Computed values

When the Fr2NaFeCl6 (110) surface (space group No. 225) (11.0 Å slab) is calculated with optPBE-vdW, the magnetic moment is 0.50 μB per atom.
When a film, in (110) orientation, of MnFe2PdNi2 (t ≈ 7 Å, outermost Mn atoms replaced with Co) is calculated with HSE06, the magnetic moment is 1.88 μB per atom.
We ran optB88-vdW on a two-dimensional structure of Ca2MnI6 (space group No. 148) (2L) and found that its magnetic moment is 0.56 μB per atom.
We ran LDA on the Nb2Co2In (100) surface (space group No. 127) (3.5 Å slab) and found that its magnetic moment is 0.14 μB per atom.
We ran PBEsol on ScFe5 (space group No. 191) and found that its magnetic moment is 1.42 μB per atom.
We ran HSE06 on the Hf5MnFe4 (110) surface (space group No. 123) (4.4 Å slab) and found that its magnetic moment is 0.74 μB per atom.
When Sr6TiMnSn2O14 (space group No. 38) is calculated with HSE06, the magnetic moment is 0.12 μB per atom.
When Ce2AuP2O (space group No. 12) is calculated with PBEsol, the magnetic moment is 0.24 μB per atom.